DFT results

cubic ZnS(110) covered by cubic SrMg(110); r2SCAN+rVV10 (remark: this method failed a lab check: work of separation); work of interfacial separation 1.17 J m⁻²
rhombohedral AlF3(10-14) covered by cubic ZrN(100); r2SCAN+rVV10 (remark: this method failed a lab check: work of separation); work of interfacial separation 1.03 J m⁻²
tetragonal CdZnTe2(100) [zincblende (110)] covered by orthorhombic Ag2GeO3(011); r2SCAN+rVV10; work of interfacial separation 1.21 J m⁻²; shortest nearest-neighbour distance across the interface 2.21 Å; interfacial dipole 0.0946 eV
rhombohedral Al2O3(01-12) covered by trigonal SiO2(01-11), coincidence cell 2; r2SCAN+rVV10; work of interfacial separation 1.46 J m⁻²; shortest nearest-neighbour distance across the interface 1.56 Å; interfacial dipole 0.715 eV
monoclinic Zn2V2O7(021) covered by trigonal SnS2(0001); r2SCAN+rVV10; work of interfacial separation 0.207 J m⁻²; shortest nearest-neighbour distance across the interface 2.79 Å; interfacial dipole -0.167 eV
orthorhombic InOF(011) covered by t-ZrO2(101); r2SCAN+rVV10; work of interfacial separation 1.98 J m⁻²; shortest nearest-neighbour distance across the interface 2.09 Å; interfacial dipole 0.829 eV
P63mc CdS(0001)A on P-3m1 Ge2Sb2Te5(0001); r2SCAN+rVV10; work of interfacial separation 0.369 J m⁻²; shortest nearest-neighbour distance across the interface 3.15 Å; interfacial dipole 0.669 eV
cubic MgAl2O4(110) covered by cubic SrMg(110); r2SCAN+rVV10 (remark: this method failed a lab check: work of separation); work of interfacial separation 1.51 J m⁻²
cubic ZnGa2O4(100) covered by monoclinic Ga2O3(100); r2SCAN+rVV10; work of interfacial separation 1.25 J m⁻²; shortest nearest-neighbour distance across the interface 1.85 Å; interfacial dipole 0.476 eV
cubic CaO(100) covered by cubic RbCl(100); r2SCAN+rVV10; work of interfacial separation 0.269 J m⁻²; shortest nearest-neighbour distance across the interface 3.08 Å; interfacial dipole -0.681 eV
TiN(001) bonded to BeAl2O4(100); r2SCAN+rVV10 (remark: this method failed a lab check: a work of adhesion's change between two substrates); work of separation (WoS) 1.24 J m⁻²; work of adhesion (capped at twice the metal surface energy) 1.24 J m⁻²; contact angle 108 °
orthorhombic ScAlO3(110) covered by hexagonal BN(0001); r2SCAN+rVV10; work of interfacial separation 0.426 J m⁻²; shortest nearest-neighbour distance across the interface 2.54 Å; interfacial dipole -0.321 eV
cubic GaP(111)A covered by cubic CeO2(111), coincidence cell 3; r2SCAN+rVV10; work of interfacial separation 1.44 J m⁻²; shortest nearest-neighbour distance across the interface 1.93 Å; interfacial dipole -0.121 eV
cubic Si(100) covered by anti-ThCr2Si2-type La2BiO2(101); r2SCAN+rVV10 (remark: this method failed a lab check: work of separation); work of interfacial separation 1.70 J m⁻²
C2/c Ta2O5(100) on P63/mmc InGaO3(0001); r2SCAN+rVV10; work of interfacial separation 1.41 J m⁻²; shortest nearest-neighbour distance across the interface 1.81 Å; interfacial dipole 1.12 eV
α-Ti3AlC2(0001) covered by face-centered cubic Au(111); r2SCAN+rVV10; work of interfacial separation 4.29 J m⁻²; shortest nearest-neighbour distance across the interface 2.62 Å; contact potential difference Φ(Au) − Φ(Ti3AlC2) 0.409 eV
orthorhombic TiGe2(111) covered by hexagonal Sc5Ge3(10-11); r2SCAN+rVV10; work of interfacial separation 2.51 J m⁻²; shortest nearest-neighbour distance across the interface 2.46 Å; contact potential difference Φ(Sc5Ge3) − Φ(TiGe2) -1.13 eV
tetragonal Ga2AsP(100) [zincblende (110)] covered by cubic NaCl(110), coincidence cell 2; r2SCAN+rVV10; work of interfacial separation 0.766 J m⁻²; shortest nearest-neighbour distance across the interface 2.51 Å; interfacial dipole -1.51 eV
hexagonal MoS2(0001) covered by cubic K2SiF6(111); r2SCAN+rVV10; work of interfacial separation 0.238 J m⁻²; shortest nearest-neighbour distance across the interface 3.26 Å; interfacial dipole -0.281 eV
monoclinic Zn3Mo2O9(10-2) covered by cubic CaO(100), coincidence cell 2; r2SCAN+rVV10; work of interfacial separation 0.859 J m⁻²; shortest nearest-neighbour distance across the interface 1.97 Å; interfacial dipole -1.72 eV
monoclinic ScAl3N4(010) [wurtzite (11-20)] covered by orthorhombic ZnGeN2(010); r2SCAN+rVV10; work of interfacial separation 4.18 J m⁻²; shortest nearest-neighbour distance across the interface 1.87 Å; interfacial dipole 1.67 eV
rhombohedral LaAlO3(11-20) covered by face-centered cubic Au(111); r2SCAN+rVV10 (remark: this method failed a lab check: work of separation); work of interfacial separation 0.815 J m⁻²
cubic ZnTe(110) covered by tetragonal Ti5Te4(100); r2SCAN+rVV10 (remark: this method failed a lab check: work of separation); work of interfacial separation 0.157 J m⁻²
orthorhombic ScAlO3(100) covered by cubic SrF2(110); r2SCAN+rVV10; work of interfacial separation 1.03 J m⁻²; shortest nearest-neighbour distance across the interface 1.95 Å; interfacial dipole -1.33 eV